compound, case, method, remark, copper 2p3/2 electron binding energy below the Fermi level after calibration against a single experimental peak [eV], Cu 2p3/2 CLS relative to the substrate component [eV], initial-state contribution to the Cu 2p3/2 core-level shift relative to the substrate peak [eV], final-state contribution to the Cu 2p3/2 core-level shift relative to the substrate peak [eV]
pristine Cu(111), "surface Cu atom (bonded to 9 Cu, and to Br of the adsorbate; level with the adsorbate-free surface's top heavy atom; one of 4 alike) beside intact adsorbed AlBr3, coverage 1.14 per nm²", r2SCAN ΔSCF on r2SCAN+rVV10 geometries, "its lab check passed, but had no case like this", 932.57, -0.23, -0.38, 0.15